Calculations on a sheet of Sb4Se3Te3 [Cm] (2 layers) with DFT (LDA) (remark: doubtful) yield an electron affinity χ of 4.6 eV.